formula & symmetry & system & theory & Seebeck coefficient at 600 K (doping 1e+18 per cm³) [μV/K] & Seebeck coefficient at 600 K (doping 1e+19 per cm³) [μV/K] & Seebeck coefficient at 600 K (doping 1e+20 per cm³) [μV/K] & Seebeck coefficient at 600 K (doping 1e+21 per cm³) [μV/K] \\
\hline
LaScTeO6 & P-31c & electrons & r2SCAN + spin-orbit coupling & -700 & -503 & -314 & -160 \\